{"compound": "Y4BiTiTe4", "space_group": "I4/m, tetragonal", "method": "r²SCAN", "formation energy [eV/atom]": -1.26}